Computed values

clean Mo(110) vs. SiOCH modelled as methylated a-SiO2 with 2.8 Si-CH3/nm² and 1.4 OH/nm², initial uptake of bis(ethylcyclopentadienyl)ruthenium after the inhibitor ethanol (100 Pa; a full layer wherever it stays), gas-phase precursor at a pressure of 10 Pa by transition-state theory on rev-vdW-DF2//r2SCAN+rVV10 (no better than guessing on published processes) (remark: this method missed its lab check on sticking probabilities; first steps on ideal surfaces, not a film's selectivity; one patch of a glass that a learned potential made; the limits are for a further step that takes 1 s or no time; the slab may have a lower form; this approach missed its lab check on selectivity; uptake on Mo(110) is rough; uptake on SiOCH is rough) → lower limit of log10 of the uptake rate on Mo(110) over that on SiOCH (150 °C) 6.2, upper limit of log10 of the uptake rate on Mo(110) over that on SiOCH (150 °C) 9.2